rutile titanium(IV) oxide, Cu(Ti) center, charge -1, spin 1, about D2h symmetry, nucleus: Ti with 6 O at 1.92 to 2.00 Å, 3.54 Å from the atom with the most spin, mean of 4 alike by DFT-HSE06 (remark: hardly checked against measurements for such a metal) => principal value of A(⁴⁷Ti) with the smallest magnitude 0.05 MHz, principal value of A(⁴⁷Ti) with the second-largest magnitude -0.17 MHz, principal titanium-47 hyperfine parameter of greatest magnitude -0.78 MHz, core-polarization contribution to the ⁴⁷Ti isotropic hyperfine coupling 0.13 MHz
diamond (carbon), Ti(C) center, charge -1, spin 1/2, about D2d symmetry, nucleus: Ti with 12 C at 1.85 to 2.58 Å, part of the defect and with the most spin by DFT-HSE06 (remark: transition-metal guests' couplings missed their lab check; much of the isotropic part may be the PAW potential's error; the orbital term is left out, and may be large) => principal value of A(⁴⁷Ti) with the smallest magnitude 9.31 MHz, principal value of A(⁴⁷Ti) with the second-largest magnitude 9.31 MHz, principal titanium-47 hyperfine parameter of greatest magnitude 45.4 MHz, core-polarization contribution to the ⁴⁷Ti isotropic hyperfine coupling 43.0 MHz
wurtzite gallium mononitride, Ti(Ga) center, charge 0, spin 1/2, about Cs symmetry, nucleus: Ti with 4 N at 1.99 to 2.04 Å, part of the defect and with the most spin by DFT-HSE06 (remark: transition-metal guests' couplings missed their lab check; much of the isotropic part may be the PAW potential's error; the orbital term is left out, and may be large) => principal value of A(⁴⁷Ti) with the smallest magnitude 19.7 MHz, principal value of A(⁴⁷Ti) with the second-largest magnitude 19.8 MHz, principal titanium-47 hyperfine parameter of greatest magnitude 68.7 MHz, core-polarization contribution to the ⁴⁷Ti isotropic hyperfine coupling 56.9 MHz
antiferrodistortive strontium titanium trioxide, Mg(Ti) center, charge -1, spin 1/2, about C1 symmetry, nucleus: Ti with 6 O at 1.87 to 2.08 Å, 1.95 Å from the atom with the most spin by DFT-HSE06 (remark: this charge is never the stable one; some of the distortion may be the host's own) => principal value of A(⁴⁷Ti) with the smallest magnitude 4.10 MHz, principal value of A(⁴⁷Ti) with the second-largest magnitude 4.76 MHz, principal titanium-47 hyperfine parameter of greatest magnitude 5.00 MHz, core-polarization contribution to the ⁴⁷Ti isotropic hyperfine coupling -1.97 MHz